DFT results

a film of B1 MgO (100) on tetragonal AgLaOS (001), coincidence cell 3 was studied in r²SCAN+rVV10, where its shortest distance across the interface equals 2.32 Å. Within r²SCAN+rVV10, a film of rhombohedral Fe2O3 (01-12) on rhombohedral MgTiO3 (01-12), coincidence cell 2 is found to have a separation work of 2.77 J m⁻², a shortest distance across the interface of 1.90 Å and a dipole-induced potential shift at the interface of 0.468 eV. a film of hexagonal Si3N4 (10-10) on monoclinic MnPS3 (001) was studied in r²SCAN+rVV10, where its separation work equals 0.476 J m⁻², its shortest distance across the interface equals 2.46 Å and its dipole-induced potential shift at the interface equals 1.19 eV. Pm-3m RuAl(110) on R-3m B6P(10-11) was studied in r²SCAN+rVV10 with HSE06 band edges (remark: this method failed a lab check: a barrier's change between two metals on one substrate), where its n-type SBH equals 2.11 eV and its p-type SBH equals 1.09 eV.